When a Fe dopant on a Sn site (Fe$_{Sn}$) (site 1 of 2) in stannic sulfide (R$\bar{3}$m, No. 166) (substituted fraction x = 1/12) is calculated with r2SCAN+rVV10, the net spin magnetization integrated over the cell is 2 μB and the maximum local spin moment is 2.284 μB. When Ag2 Ga2 S1 Te3 (C2, No. 5) is calculated with r2SCAN, the lattice parameter a is 13.02 Å, the unit-cell parameter b is 6.291 Å and the cell parameter along the c axis is 6.147 Å. When Fe3 Ni2 Pd2 (P$\bar{1}$, No. 2) is calculated with HSE03 (remark: doubtful: the cells may be in different spin or electronic states, so their differences needn't come from the stated change), the net magnetization is 1.6 μ_B/atom. We ran HISS on a (100)-oriented Fe4 P2 Sc1 surface (P4$_2$/mnm, No. 136) (thickness t = 10.2 Å) (remark: doubtful) and found that its WF is 4.9 eV. When an Au dopant on a Ti site (Au$_{Ti}$) in L12 TiPt$_3$ (Au doping level: 25%) is calculated with TM, the density of states within about 0.4 eV of the Fermi energy is 0.595 states/eV per atom. We ran PBEsol on Mo2 N6 Ta1 W3 (P3m1, No. 156) and found that its formation energy is -0.3 eV atom⁻¹. When a (100)-oriented Ba1 Br3 Rb1 surface (Pmmn, No. 59) (thickness t = 12.2 Å) is calculated with PBEsol+D3(BJ), the surface energy is 0.4 J m-2. When Al2 As1 Ga2 In2 P3 Sb2 (P1, No. 1) is calculated with PET-OMat-S (machine-learned potential), the bulk modulus K is 54 GPa. When Cd substituting for Cu in Au4CuSn3 (P-6m2) (1 in 4) is calculated with MACE-MPA-0 (machine-learned potential), the substitution energy E$_{sub}$ is -0.9 eV. We ran HSE06 on a (110)-oriented Li1 O2 Rb1 Zn1 surface (C2/m, No. 12) (thickness t = 12.7 Å) and found that its calculated minimum direct band gap is 2.913 eV. We ran PBEsol on Hf1 O1 Zr1 (P3m1, No. 156) and found that its bulk modulus K is 182 GPa. We ran vdW-DF2 on Ta1 Zn3 (P6$_3$/mmc, No. 194) and found that its density of states within about 0.4 eV of the Fermi energy is 0.362 states/eV per atom. When a (100)-oriented Cd1 S1 Se2 Zn2 surface (I$\bar{4}$m2, No. 119) (thickness t = 4.0 Å) is calculated with r2SCAN+D4, the surface energy is 0.4 J m-2. We ran LDA on alpha-SnO (P4/nmm) and found that its density of states within about 0.2 eV of the Fermi energy is 0.067 states/eV per atom. When Mo6 Nb1 Ta2 W3 (Immm, No. 71) is calculated with r2SCAN+SOC, the density of states within about 0.4 eV of the Fermi energy is 0.452 states/eV per atom. When Cl4 Cs2 I2 Te1 (I4/mmm, No. 139) is calculated with SevenNet-l3i5 (machine-learned potential), the V/N is 40 Å^3/atom.